Within r²SCAN, SbNbO$_{4}$ (#36) ((001) biaxial strain, ε = -0.8%) (remark: without LO-TO splitting) is found to have a highest-frequency Γ mode without LO–TO splitting of 893 cm-1.
ordered W$_{0.5}$Mo$_{0.5}$SiC$_{2}$ (#156) was studied in HSE06 (remark: without LO-TO splitting), where its highest-frequency Γ mode without LO–TO splitting equals 840 cm-1.
B2 CoGa (Pm-3m) (+2% uniaxial strain along [001], other dimensions held) was studied in GGA-PBEsol (remark: without LO-TO splitting), where its highest-frequency Γ mode without LO–TO splitting equals 235 cm-1.
CsHO (#36) ((001) biaxial strain, ε = +1.5%) was studied in LDA (remark: without LO-TO splitting), where its highest-frequency Γ mode without LO–TO splitting equals 2893 cm-1.